At the r2SCAN level, BiBa2 (I4/mmm, No. 139) (r2SCAN structure) (remark: without dispersion, so weakly bound layers or chains may lie too far apart) shows a ⟨v_F⟩ of 3.76 ×10⁵ m/s. At the r2SCAN level, zirconium diphosphide (ZrP2) (Pnma, No. 62) (r2SCAN structure, axes b < a < c) shows a ⟨v_F⟩ of 5.50 ×10⁵ m/s. According to HSE06, Y2CdGe2 (P4/mbm) (r2SCAN structure) has a ⟨v_F⟩ of 6.12 ×10⁵ m/s. According to LAK, TaRhTe4 (Pmn21) (r2SCAN structure, axes a < b < c) (remark: without dispersion, so weakly bound layers or chains may lie too far apart; its Fermi surface is small, so slight doping could change this greatly) has a ⟨v_F⟩ of 2.74 ×10⁵ m/s. At the r2SCAN+SOC level, Pt2Ca (P63/mmc, No. 194) (r2SCAN structure) shows a ⟨v_F⟩ of 3.46 ×10⁵ m/s. According to r2SCAN, Pd5La (P6/mmm, No. 191) (r2SCAN structure) has a ⟨v_F⟩ of 3.87 ×10⁵ m/s. At the r2SCAN level, PtBaGe3 (I4mm, No. 107) (r2SCAN structure) shows a ⟨v_F⟩ of 8.08 ×10⁵ m/s. According to LAK, D8m pentavanadium trisilicide (r2SCAN structure) has a ⟨v_F⟩ of 2.32 ×10⁵ m/s. At the r2SCAN+SOC level, Co2Si-type SnPd2 (r2SCAN structure, axes b < a < c) shows a ⟨v_F⟩ of 6.99 ×10⁵ m/s. At the r2SCAN level, Nb3S4 (P63/m, No. 176) (r2SCAN structure) shows a ⟨v_F⟩ of 2.54 ×10⁵ m/s. At the PBEsol level, CaCu2Si2 (I4/mmm) (r2SCAN structure) shows a ⟨v_F⟩ of 8.48 ×10⁵ m/s. According to r2SCAN, AgPt5P (P4/mmm, No. 123) (r2SCAN structure) (remark: the lattice has imaginary phonons at 295 K in one or more functionals) has a ⟨v_F⟩ of 5.56 ×10⁵ m/s. According to r2SCAN, Sc3RuC4 (C2/m) (r2SCAN structure, axes b < c < a) has a ⟨v_F⟩ of 4.17 ×10⁵ m/s. At the r2SCAN+SOC level, Co6HfGe6 (P6/mmm, No. 191) (r2SCAN structure) shows a ⟨v_F⟩ of 3.79 ×10⁵ m/s. At the r2SCAN level, B2 GaRh (r2SCAN structure) shows a ⟨v_F⟩ of 8.13 ×10⁵ m/s. According to r2SCAN+SOC, CoHfAs (Pnma, No. 62) (r2SCAN structure, axes b < a < c) (remark: its Fermi surface is small, so slight doping could change this greatly) has a ⟨v_F⟩ of 2.39 ×10⁵ m/s. At the LAK level, Al7Cu2Ca3 (R-3m, No. 166) (r2SCAN structure) shows a ⟨v_F⟩ of 7.30 ×10⁵ m/s. According to r2SCAN+SOC, α-tungsten monoboride (I41/amd, No. 141) (r2SCAN structure) has a ⟨v_F⟩ of 7.25 ×10⁵ m/s. At the LAK level, Lu5Ge3C (P63/mcm, No. 193) (r2SCAN structure) shows a ⟨v_F⟩ of 2.95 ×10⁵ m/s. At the LAK level, AlLa3 (Pm-3m, No. 221) (r2SCAN structure) (remark: the lattice has imaginary phonons at 295 K in one or more functionals) shows a ⟨v_F⟩ of 4.02 ×10⁵ m/s. According to r2SCAN, C15 Os2La (Fd-3m, No. 227) (r2SCAN structure) has a ⟨v_F⟩ of 3.95 ×10⁵ m/s. According to LAK, Ni7Y3B2 (P63/mmc, No. 194) (r2SCAN structure) has a ⟨v_F⟩ of 2.90 ×10⁵ m/s. According to r2SCAN, TlMg2Li (Fm-3m, No. 225) (r2SCAN structure) (remark: the lattice has imaginary phonons at 295 K in one or more functionals) has a ⟨v_F⟩ of 8.13 ×10⁵ m/s. At the PBEsol level, HfRh (Pm-3m) (r2SCAN structure) (remark: the lattice has imaginary phonons at 295 K in one or more functionals) shows a ⟨v_F⟩ of 6.09 ×10⁵ m/s.